Computed values

Nb6AlSb (niobium aluminum antimonide) [Pm-3, no. 200] by DFT-PBE => a-axis lattice constant 5.246 angstrom, ρ 8.120 g/cm3, mean NN distance 2.658 angstrom, shortest bond length from Sb to its first coordination sphere 2.946 angstrom, longest Sb–neighbour distance in the first coordination sphere 2.946 angstrom
Mo2S3Se, atomically thin sheet, uniaxial Δa/a0 = +0.75%, with a the shortest lattice vector by DFT-PBE => E_strain 0.566 meV atom⁻¹, uniaxial stress (tension positive) 0.863 N/m